{"compound": "Ga3AlP2Sb2", "space_group": "Amm2", "system": "neutral P vacancy (next to 4 Ga), 32-atom cell", "method": "r2SCAN", "mean outward displacement of first-shell atoms from the defect site [Å]": -0.221, "largest displacement magnitude among host-lattice atoms [Å]": 0.378}
{"compound": "U2PdS4", "space_group": "Fdd2", "system": "neutral sulfur on the palladium site, 28-site supercell", "method": "PBEsol", "mean outward displacement of first-shell atoms from the defect site [Å]": 0.093, "largest displacement magnitude among host-lattice atoms [Å]": 0.139}
{"compound": "HgZnS2", "space_group": "Pm", "system": "neutral sulfur vacancy (site 4 of 6), 24-site supercell", "method": "r2SCAN", "mean outward displacement of first-shell atoms from the defect site [Å]": -0.162, "largest displacement magnitude among host-lattice atoms [Å]": 1.495}
{"compound": "Mo2IrRh5", "space_group": "Amm2", "system": "neutral rhodium vacancy (site 3 of 3), 32-site supercell", "method": "r2SCAN", "mean outward displacement of first-shell atoms from the defect site [Å]": -0.044, "largest displacement magnitude among host-lattice atoms [Å]": 0.074}